Simulation summary

Q: What does DFT (r2SCAN) give for CaZnTeO5 (space group C2/c)?
A: The mean Bader charge (Ca) is 1.66 e, the mean Bader charge (Zn) is 1.35 e, the mean Bader charge (Te) is 3.46 e and the mean Bader charge (O) is -1.29 e.

Task: estimate the r2SCAN+rVV10 shifted to the HSE06 gap result for MgZn2Br6 (space group C2/c).
Answer: refractive index at 589 nm (nearly perpendicular to the bc plane) 1.94, refractive index at 589 nm (along b) 1.95 and refractive index at 589 nm (at 10° from c) 1.95